Simulation summary

## (101) surface of α-cristobalite SiO$_{2}$ with 4.9 Q³ silanols/nm², band of the O-H stretch of weakly hydrogen-bonded OH bonded to Si (one mode per cell) at the reacting site before the step O-SiMe3* + ZnEt2 → O-ZnEt* + SiMe3Et (earlier: SiMe3(NMe2) binds at O-H and loses NMe2 as HNMe2), 1.6 nm² supercell
PBEsol results
average interatomic distance in the bonds that stretch: 0.978 Å